Computed values

| Crystal | System | Method | Remark | Adsorption energy (negative if bound) [eV] | Change in adsorption energy from the clean surface (positive if weaker) [eV] |
|---|---|---|---|---|---|
| N2H4 adsorbed on Ru(0001) with an F precoverage of 11.8 nm⁻² | 1.02 nm² cell | rev-vdW-DF2 | this method missed its lab check on clean surfaces | -3.09 | -1.35 |